Crystal & System & Method & Remark & Intensity-weighted mean harmonic frequency [cm⁻¹] \\
\hline
low-cristobalite SiO2(101) (single-silanol coverage: 4.9 nm⁻²) & band of the bend of OH bonded to Si (mixed with the Si-O stretch of OH bonded to Si; motion of the slab's own bonds; 2 modes per cell) at the reacting site before the step O-H* + SiMe3(OMe) → O-SiMe2(OMe)* + CH4, cell covering 1.6 square nanometres & DFT (PBEsol) & such values missed their lab check in r2SCAN+rVV10 & 991 \\